DFT results

crystal; case; theory; remark; result
the reaction SiCl* → Cl* + Si* on Si-terminated TiSi(210) (axes b < c < a); -; rev-vdW-DF2; this method missed its lab check; barrier height from the adsorbed reactant to the transition state 0.12 eV
cleavage of bromine from surface-bound AlBrCl, with AlCl and Br both staying adsorbed, on Al3Ta(110) terminated by aluminum; -; RPBE//rev-vdW-DF2; -; barrier height from the adsorbed reactant to the transition state 0.50 eV
H2O* → OH* + H* on Mo(111); -; r²SCAN+rVV10//rev-vdW-DF2; the same calculation in rev-vdW-DF2 missed its lab check; "barrier height from the adsorbed reactant to the transition state 0.54 eV; transition-state energy referenced to the vapor-phase reactant -0.36 eV"
reaction CO* → C* + O* on Si-terminated C54-TiSi2(111); -; rev-vdW-DF2; "this method missed its lab check; the surface itself rearranges; a much lower path may exist; only an estimate, as no saddle converged"; "barrier height from the adsorbed reactant to the transition state 1.01 eV; transition-state energy referenced to the vapor-phase reactant -0.32 eV"
reaction RhCp(CO)* → Rh(CO)* + (Cp)* on Si-terminated MnP-type RhSi(011) (axes b < a < c); -; rev-vdW-DF2; "this method missed its lab check; a much lower path may exist; DFT didn't follow the whole path"; barrier height from the adsorbed reactant to the transition state 1.20 eV
the reaction chain-C6* → CCCCC* + C* on Al/Sc-terminated Al3Sc(111); chain-C6: a chain of bare carbon atoms; rev-vdW-DF2; "this method missed its lab check; the surface itself rearranges"; barrier height from the adsorbed reactant to the transition state 1.41 eV
reaction IrCp(CO)2* → Ir(CO)2* + (Cp)* on Ir(211); -; rev-vdW-DF2; "this method missed its lab check; a pose with a barely broken bond is lower; the barrier may be too low, as DFT didn't follow the whole path; it probably has a faster way to split; an earlier saddle may be higher; the top lies below the separated reactants or products"; barrier height from the adsorbed reactant to the transition state -0.06 eV
the reaction CHC* → C2* + H* on Rh(111); -; RPBE//rev-vdW-DF2; -; barrier height from the adsorbed reactant to the transition state 1.35 eV
*CH3CH2C → *CH3CHC + *H on the N/Ti-terminated TiN(100) facet; -; RPBE//rev-vdW-DF2; -; barrier height from the adsorbed reactant to the transition state 0.93 eV
the reaction Ta(NH3)Br2* → Ta(HBr)(NH2)Br* on N-terminated ε-TaN(10-11); -; rev-vdW-DF2; "this method missed its lab check; a lower path, on which other bonds change too, may exist; the barrier may be too low, as DFT didn't follow the whole path"; barrier height from the adsorbed reactant to the transition state 2.11 eV
surface decomposition of CH3I* to CH3* + I* on the Al termination of θ-CuAl2(001); -; rev-vdW-DF2; this method missed its lab check; "barrier height from the adsorbed reactant to the transition state 0.58 eV; transition-state energy referenced to the vapor-phase reactant 0.05 eV"
CH2NH2* dissociation to CH2NH* + H* on Si-terminated PtSi(011) (cell axes ordered b < a < c); -; r²SCAN+rVV10//rev-vdW-DF2; the same calculation in rev-vdW-DF2 missed its lab check; barrier height from the adsorbed reactant to the transition state 0.99 eV
*SiHOH → *OH + *SiH on the Si-terminated (110) facet of Mo5Si3; -; r²SCAN+rVV10//rev-vdW-DF2; the same calculation in rev-vdW-DF2 missed its lab check; barrier height from the adsorbed reactant to the transition state 0.90 eV
cleavage of hydrogen from surface-bound CH3CH(CH3)C(CH3)CH3, with CH3C(CH3)C(CH3)CH3 and H both staying adsorbed, on RuAl(100) terminated by aluminum; -; RPBE//rev-vdW-DF2; -; barrier height from the adsorbed reactant to the transition state 1.01 eV
the reaction acac* → CH3CCHC(CH3)O* + O* on Al/Rh-terminated RhAl(110); acac: acetylacetonate; optB88-vdW//rev-vdW-DF2; the same calculation in rev-vdW-DF2 missed its lab check; barrier height from the adsorbed reactant to the transition state 0.31 eV
CH2CC* → CHCC* + H* on Ru(10-11); -; r²SCAN+rVV10//rev-vdW-DF2; the same calculation in rev-vdW-DF2 missed its lab check; barrier height from the adsorbed reactant to the transition state 0.49 eV
formation of MoOCl* and NH2* from MoO(NH2)Cl* on the Mo/N-terminated (001) facet of β-phase Mo2N; -; optB88-vdW//rev-vdW-DF2; the same calculation in rev-vdW-DF2 missed its lab check; barrier height from the adsorbed reactant to the transition state 0.62 eV
cleavage of fluorine from surface-bound SiF2I2, with SiFI2 and F both staying adsorbed, on Mo3Si(110) terminated by silicon; -; RPBE//rev-vdW-DF2; -; "barrier height from the adsorbed reactant to the transition state 1.40 eV; transition-state energy referenced to the vapor-phase reactant 0.89 eV"
the reaction SiH3SiHSiH3* → SiH3SiH* + SiH3* on Ru/Si-terminated CsCl-type RuSi(110); -; r²SCAN+rVV10//rev-vdW-DF2; "the same calculation in rev-vdW-DF2 missed its lab check; a bond is so stretched that an adsorbate may be little more than its pieces; the surface itself rearranges; only an estimate, as no saddle converged"; barrier height from the adsorbed reactant to the transition state 0.70 eV
reaction Al(CH3CH(CH2)CH3)(CH2CHCH2)* → Al(CH2CHCH2)* + CH3CH(CH2)CH3* on Al/Ni-terminated NiAl(110); -; r²SCAN+rVV10//rev-vdW-DF2; the same calculation in rev-vdW-DF2 missed its lab check; barrier height from the adsorbed reactant to the transition state 0.62 eV
CH3CH2I* → C2H5* + I* on Co(0001); -; r²SCAN+rVV10//rev-vdW-DF2; "the same calculation in rev-vdW-DF2 missed its lab check; the barrier may be too low, as DFT didn't follow the whole path"; "barrier height from the adsorbed reactant to the transition state 0.18 eV; transition-state energy referenced to the vapor-phase reactant -1.03 eV"
the reaction CO2* → CO* + O* on Si-terminated TaSi2(10-12); -; optB88-vdW//rev-vdW-DF2; "the same calculation in rev-vdW-DF2 missed its lab check; the surface itself rearranges"; barrier height from the adsorbed reactant to the transition state 0.42 eV
elementary step *SiCl2OC(CH3)(CHC(CH3)(O)) → *acac + *SiCl2 over NiSi2(111) (Si-terminated); acac: acetylacetonate; rev-vdW-DF2; this method missed its lab check; barrier height from the adsorbed reactant to the transition state 1.54 eV
reaction N2* → 2 N* on Al-terminated γ-TiAl(110); -; RPBE//rev-vdW-DF2; -; "barrier height from the adsorbed reactant to the transition state 0.27 eV; transition-state energy referenced to the vapor-phase reactant 0.01 eV"
cyclo[CCCHCHCH]* to CHCHCHCC* over Si-terminated NbSi2(10-12); -; r²SCAN+rVV10//rev-vdW-DF2; "the same calculation in rev-vdW-DF2 missed its lab check; the surface itself rearranges"; barrier height from the adsorbed reactant to the transition state 2.07 eV
the reaction SiCl2SiCl3* → SiCl3* + SiCl2* on Si-terminated IrSi(011) (axes b < a < c); -; r²SCAN+rVV10//rev-vdW-DF2; "the same calculation in rev-vdW-DF2 missed its lab check; the barrier may be too low, as DFT didn't follow the whole path"; barrier height from the adsorbed reactant to the transition state 0.55 eV
IrI* dissociation to Ir* + I* at the Al/Ir-terminated IrAl(110) surface; -; r²SCAN+rVV10//rev-vdW-DF2; the same calculation in rev-vdW-DF2 missed its lab check; barrier height from the adsorbed reactant to the transition state 0.33 eV
decomposition of adsorbed CCCHCH(O)O to adsorbed CHCC and adsorbed HCOO on the W(110) surface; -; optB88-vdW//rev-vdW-DF2; the same calculation in rev-vdW-DF2 missed its lab check; barrier height from the adsorbed reactant to the transition state 1.19 eV
H loss from CH3N* to give CH2N* and H* on the Si-terminated (10-11) facet of hexagonal-phase MoSi2; -; r²SCAN+rVV10//rev-vdW-DF2; the same calculation in rev-vdW-DF2 missed its lab check; barrier height from the adsorbed reactant to the transition state 0.84 eV
dissociation of adsorbed SiHBr3 into SiBr3* and H* on Si-terminated t-WSi2(112) (tetragonal); -; rev-vdW-DF2; this method missed its lab check; "barrier height from the adsorbed reactant to the transition state 0.37 eV; transition-state energy referenced to the vapor-phase reactant -0.14 eV"